We ran BEEF-vdW on rev-vdW-DF2 geometries on an ordered monolayer of the carboxylic acid C12H24O3 (R-COOH → RCOO* + ½ H2, R = 11-hydroxyundecyl) on pristine Mo(110) (areal density 3.58 nm⁻², 1-molecule supercell) (remark: this kind of calculation missed its lab check; such changes were mostly too negative; a carboxylate has bent over, and binds through its carbon too) and found that its ΔWF upon coating is -0.63 eV. We ran B2GP-PLYP-D3(BJ)//ωB97X-D3(BJ) on the gas-phase dissociation acnac → CH3C(O)CHC(CH3)N + CH3 (parent molecule: the neutral radical of the 4-methylamino-3-penten-2-onato ligand) (remark: not checked against measurements; spin-contaminated) and found that its 0 K bond dissociation energy is 2.98 eV. When the gas-phase ion-pair formation e⁻ + n-C4F9 → C2F5⁻ + C2F4⁺ + e⁻ (parent molecule: nonafluorobutyl radical) is calculated with r2SCAN-D4//ωB97X-D3(BJ) (remark: not checked against measurements), the thermodynamic energy threshold E_thr at 0 K is 9.50 eV. When interstitial chlorine atom at a pure-edge Lomer dislocation in cubic Si (Fd3̄m) (Burgers vector 1/2⟨110⟩, line along ⟨110⟩, glide plane (001), core structure: 5/7 ring, one defect per 15.4 Å of line) is calculated with HSE06 on r2SCAN geometries (remark: the same calculation in r2SCAN missed its lab check; the crystal between the cell's cores is strongly sheared), the dislocation binding energy for a Fermi level 0.23 eV above the valence band maximum, positive if attractive is 2.59 eV and the dislocation binding energy for a Fermi level 0.93 eV above the valence band maximum, positive if attractive is 2.59 eV. We ran RPBE at r2SCAN's lattice on a Sc_Si-Hᵢ pair in 4H-SiC (4H structure, net charge -2, Cs-symmetric geometry) and found that its H–Si separation averaged over 3 neighbours of the defect's hydrogen atom (96-site supercell, single-k-point sampling) is 1.845 Å. When the reaction O-[C4H12NSi]* + Ru(EtCp)(dmpd) → O-Ru(EtCp)* + [C4H12NSi]dmpd (Ru(EtCp)(dmpd) = (2,4-dimethylpentadienyl)(ethylcyclopentadienyl)ruthenium) at a full inhibitor layer of bis(dimethylamino)dimethylsilane (bound by SiMe2(NMe2)2 + H* → SiC4H12N* + C2H7N; 2.1 per nm²) on amorphous SiO2 with 4.1 OH per nm² (1.45 nm² cell, gas at 10 Pa) is calculated with transition-state theory on HSE06-D3(BJ)//r2SCAN+rVV10 (remark: not checked against measurements; from a constrained structure, not a true saddle; one patch of a glass that a learned potential made; the final products' energy is unknown; the slab has a lower form; with estimated vibrations), the log₁₀ of the net reaction rate per surface site (s⁻¹) at 150 °C, side reactions ignored is -42.7, the log₁₀ of the net reaction rate per surface site (s⁻¹) at 250 °C, side reactions ignored is -34.8 and the log₁₀ of the net reaction rate per surface site (s⁻¹) at 350 °C, side reactions ignored is -29.5. When the β-Si₃N₄(101̄0) surface bearing 4.5 NH₂ and 4.5 NH per nm², with adsorbed HfCl₄ (undissociated, 0.76 molecules/nm²) is calculated with RPA+rSE@PBEsol//r2SCAN+rVV10 (remark: not checked against measurements), the ΔE_ads (negative means binding) is -2.12 eV. We ran ωB97M-V without VV10//ωB97X-D3(BJ) on gaseous SiH3(StBu) (name: (tert-butanethiolato)silane) and found that its permanent dipole moment is 1.72 D. When a polar o-phase (Pca21) HfO₂ (011) film with 8 layers of metal ions and vacuum on both sides (polar axis [001], H₂O-covered surfaces (3 H₂O/37 Å² each)) is calculated with r2SCAN+rVV10 (remark: not checked against measurements), the vertical distance from cation layer 1 to cation layer 2, counted from the surface with positive bound charge is 1.637 Å, the vertical distance from cation layer 2 to cation layer 3, counted from the surface with positive bound charge is 1.834 Å, the vertical distance from cation layer 3 to cation layer 4, counted from the surface with positive bound charge is 1.789 Å, the vertical distance from cation layer 4 to cation layer 5, counted from the surface with positive bound charge is 1.794 Å, the vertical distance from cation layer 5 to cation layer 6, counted from the surface with positive bound charge is 1.791 Å and the vertical distance from cation layer 6 to cation layer 7, counted from the surface with positive bound charge is 1.757 Å. When interstitial C atom at a coherent twin interface on the (112) plane of cubic W (Im3̄m) is calculated with r2SCAN meta-GGA (remark: not checked against measurements; may not be converged with the cell's size), the minimum segregation energy over the fault sites (E_seg < 0 when bound) is -1.991 eV. When the P42/mnm phase of SnO₂ containing 1.1×10²¹ chlorine atoms per cm³ in place of 2.08% of its oxygen atoms (host at its undoped r2SCAN lattice constants, regularly spaced neutral dopants with local mm2 symmetry, without spin-orbit effects) is calculated with TASK on r2SCAN geometries (remark: not checked against measurements; another form is close in energy, and other methods may prefer it), the valence-band shift ΔEv relative to the undoped crystal, aligned at the host cores is -0.022 eV, the VBM spectral weight is 95 %, the Cl contribution to the valence band maximum is 0.9 %, the conduction-band shift ΔEc relative to the undoped crystal, aligned at the host cores is -0.043 eV, the conduction-band-edge spectral weight after doping is 98 % and the chlorine character of the conduction band edge is 1.1 %. When HCHO on Si₀.₅Ge₀.₅(100)-(2×1):H, one H on every dimer atom (undissociated, 0.82 molecules/nm²) is calculated with ωB97M-V//r2SCAN+rVV10 (remark: not checked against measurements; one random arrangement of the alloy; at best metastable, as a reacted form is lower in r2SCAN+rVV10), the ΔE_ads (negative means binding) is -0.31 eV. We ran r2SCAN meta-GGA on the 11 O atoms (those within 4 Å of the defect) at an O vacancy (charge 0; the missing O was bonded to 3 In and 1 Ga; nearest metals Ga at 1.4 Å, In at 1.9 Å, In at 2.2 Å, In at 2.6 Å and Ga at 3.4 Å) in amorphous InGaZnO4 (remark: not checked against measurements; a learned potential made the glass) and found that its average initial-state O 1s BE shift vs. the same atoms in the defect-free cell is 0.00 eV. When WO(OH)* → WO₂* + H* on the Si-terminated tetragonal WSi₂(112) surface is calculated with harmonic transition-state theory on RPBE//rev-vdW-DF2, the log10 of the rate constant of the forward reaction in s⁻¹ at 200 °C is 3.8, the log10 of the rate constant of the forward reaction in s⁻¹ at 300 °C is 5.3 and the log10 of the rate constant of the forward reaction in s⁻¹ at 400 °C is 6.3. When C on O's site in a stack of amorphous SiO₂ between TaN(001) electrodes with 4.0 more O per nm² (2.3 Å from the outermost atomic plane of the electrode at interface 1, coordinated by 1 Si and 1 Ta, 8.0×10¹³ cm⁻²) is calculated with DFT (PBEsol) (remark: one site in one model; its own relaxation would lower it; not checked against measurements), the defect formation energy (DFE) at the electrode's EF, w.r.t. C(graphite) and molecular O₂ is 6.22 eV. We ran r2SCAN+rVV10 on the reaction O(surface) + 2 HCl(g) → 2 Cl(surface) + H2O(g) on initially bare wurtzite ZnO(10-10), after replacing 4.5 O per nm² by 2 Cl each (1.34 nm² cell) (remark: not checked against measurements; a rebuilt layer, which a real surface needn't reach) and found that its cumulative average reaction energy up to this coverage, starting from zero is -2.38 eV and its mean ΔE_rxn from 3.0 nm⁻² up to this coverage is -1.96 eV. When Ga-O bond cleavage by HCl in aqueous solution in Ga(OH)₂(H₂O)-OZn(OH)(H₂O)₂ (a cluster model for In, Ga, Zn or Sn oxides such as IGZO or ITO) (via initial addition of the incoming ligand to the metal, 1 M etchant as a preformed complex, 3 added explicit waters) is calculated with PBE0-D3(BJ)/SMD//B3LYP-D4 (remark: this method missed its lab check; the metal has fewer neighbors than in many solids, so may react far more easily than its film; the metal may hold too few waters; ωB97M-V's barriers on metals are below measured ones; forms with a further bridge, which can be much lower, were left out), the largest free energy barrier at 25 °C measured from the reactants or any preceding minimum is 41.8 kJ/mol and the decadic logarithm of the Eyring–Polanyi rate per bond in s⁻¹ at 25 °C with the pre-formed etchant complex at 1 mol dm⁻³ is 5.5. When the O PKA in Si₂N₂O (200-atom sinoite supercell with a > b > c at 0 K, struck atom 2-fold coordinated by Si, momentum along [-0.25 0.08 -1], at 75° to the direction of a bonded atom, initial line of flight passing 0.5 Å from the Si atom 4.8 Å ahead) is calculated with r2SCAN molecular dynamics, the greatest distance of the primary recoil atom from its original site for an initial kinetic energy of 9.95 eV is 2.00 Å, the greatest distance of the primary recoil atom from its original site for an initial kinetic energy of 10.9 eV is 2.55 Å and the greatest distance of the primary recoil atom from its original site for an initial kinetic energy of 11.9 eV is 2.88 Å. We ran ωB97M-V/SMD//B3LYP-D4 with 12 explicit outer waters plus a DLPNO-CCSD(T) correction found without them on [AsO₂(OH)₂]⁻ + H₂O₂ = [AsO₂(HO₂)(OH)]⁻ + H₂O (aqueous) (ligand, in any protonation state: peroxide) (remark: not checked against measurements, and ωB97M-V/SMD's mean absolute error on binding constants is 1.8 log units) and found that its log10 equilibrium constant (25 °C) is -2.5. When Si-doped tetragonal ZrO₂ (P42/nmc) with 6.25% of the cation sites substituted (epitaxially strained to the (111) plane of the polar phase at -2% biaxial strain, in its own lowest-energy orientation, single Zr₃₀Si₂O₆₄ SQS) is calculated with DFT (PBEsol) (remark: not checked against measurements), the one third of the trace of the optical dielectric tensor is 5.41. We ran r2SCAN meta-GGA on the 28 In atoms in amorphous oxide with a metal composition of In:Ga:Zn = 2:2:1 (pristine, quenched model 1) (remark: not checked against measurements; a learned potential made the glass) and found that its standard deviation of the initial-state In 1s core-level shift across atoms is 0.28 eV, its minimum initial-state ΔBE(In 1s) referenced to the average BE is -0.78 eV and its maximum ΔEB(In 1s) (initial-state, relative to the atoms' mean) is 0.40 eV. When a C atom (in CH3; bonded to 3 H, and to Al of the surface) of reacted SiHMe3 (split into C2H7Si (on Al and N) and CH3 (on Al)) on bare AlN(10-10) (coverage 1.08 per nm²) is calculated with PBEsol ΔSCF on r2SCAN+rVV10 geometries (remark: not checked against measurements; other products may be lower), the core-level C 1s binding-energy shift (relative to C bonded to 3 H and Si in gaseous SiHMe3) is -1.90 eV. We ran r2SCAN+rVV10 on a C atom (in C2H5S; bonded to 2 H, C and S) of the adsorbed product of the step EtSH → SEt* + H* (EtSH dissociates at a bond to H) on pristine Ru(0001) (surface coverage 0.99 nm⁻²) (remark: the product may have lower forms) and found that its carbon–hydrogen bond length is 1.09 Å, its bond length d(C-C) is 1.51 Å, its carbon–sulfur bond length is 1.84 Å and its z − z(top heavy atom of the adsorbate-free surface) is 3.5 Å. When an In atom (bonded to 5 O; to 6 O without the defect; 2.67 Å from the defect) at an O vacancy (charge +2; the missing O was bonded to 1 In, 2 Ga and 1 Zn; nearest metals Ga at 1.9 Å, Ga at 2.2 Å, Zn at 2.3 Å, In at 2.7 Å and Ga at 3.0 Å) in amorphous oxide with a metal composition of In:Ga:Zn = 2:3:1 is calculated with HSE06 on r2SCAN geometries (remark: such values missed their lab check, which had only other elements; a learned potential made the glass), the QCC C_Q for In-115 is -150 MHz. We ran LAK on r2SCAN geometries on an O atom (bonded to 2 In and 2 Ga; 2.56 Å from the defect) at an O vacancy holding one H (charge +1; as H on metal; the missing O was bonded to 1 In and 2 Ga; nearest metals Ga at 1.9 Å, In at 2.5 Å, Ga at 2.9 Å, Ga at 2.9 Å and Ga at 3.3 Å) in amorphous oxide with a metal composition of In:Ga:Zn = 1:4:1 (remark: such values missed their lab check; a learned potential made the glass; the sign means little, as η is near 1) and found that its ¹⁷O quadrupole coupling constant (C_Q) is 2.61 MHz. When [Bi(C₃H₄N₂)(H₂O)₇]³⁺ in aqueous solution (dodecahedral, singlet, ligand bound by 1 ring N, protonated at ring N; ligand, in any protonation state: imidazole) is calculated with ωB97M-V/SMD//B3LYP-D4 with 12 explicit outer waters, the Σq_IAO(outer H2O) is 0.66 e. We ran RPBE//rev-vdW-DF2 on the reaction ring-C6* → chain-C6* on Ni-terminated δ-Ni2Si(100) (axes b < a < c) (chain-C6: a chain of bare carbon atoms, ring-C6: a ring of bare carbon atoms) (remark: not checked against measurements) and found that its ΔE of reaction with adsorbates at infinite separation is -1.88 eV. When the gas-phase ion-pair formation e⁻ + HfCp2H2 → HfCp2H⁺ + H⁻ + e⁻ is calculated with ωB97M-V//ωB97X-D3(BJ) (remark: not checked against measurements), the thermodynamic energy threshold E_thr at 0 K is 8.05 eV. We ran r2SCAN meta-GGA on an O vacancy near the interface of amorphous Al2O3 on amorphous InGa3Zn2O8 (5.2 Å into the amorphous Al2O3 from interface 1, total charge +2, reaction: H in the O vacancy + H on a nearby anion → the vacancy + H2) (remark: one path at one site in one model; the H2 is bound to the site; the reactants have a lower arrangement; the products have a lower arrangement; only H's modes are counted; not checked against measurements) and found that its zero-point energy contribution to the forward reaction barrier for hydrogen (¹H) is -0.134 eV, its ZPE(TS) − ZPE(initial state), D isotope is -0.095 eV, its zero-point contribution to the barrier of the back reaction with hydrogen is -0.036 eV, its ΔZPE‡_rev (D) is -0.025 eV, its ΔE_ZPE (reaction, H) is -0.098 eV and its ΔE_ZPE (reaction, D) is -0.070 eV. We ran r2SCAN-D4//ωB97X-D3(BJ) on the gas-phase dissociation SiH3(CH2Ph) → SiH2(CH2Ph) + H (remark: not checked against measurements) and found that its 0 K bond dissociation energy is 3.71 eV. When gaseous TaI (name: tantalum monoiodide) is calculated with ωB97X-D3(BJ) (remark: a ground state's spin is unsure), the Ta Hirshfeld charge is 0.18 e, the I Hirshfeld charge is -0.18 e, the integrated spin density on the Ta atom (Hirshfeld partitioning) is 3.87 and the integrated spin density on the I atom (Hirshfeld partitioning) is 0.13. We ran HSE06 ΔSCF on r2SCAN+rVV10 geometries on a surface Al atom (bonded to 5 O, and to O of the adsorbate; 1.9 Å below the adsorbate-free surface's top heavy atom) beside intact adsorbed tBuCOOH on amorphous Al₂O₃ with 7.2 OH groups/nm² (surface coverage 0.90 nm⁻²) (remark: one small patch, and a learned potential made the glass; the surface is metastable, as it has a lower form; its calibration, in a metal, may not carry over) and found that its Al 2p3/2 XPS peak position on a binding-energy scale zeroed at the adsorbate-free surface's vacuum level and calibrated with one measured line is 79.99 eV.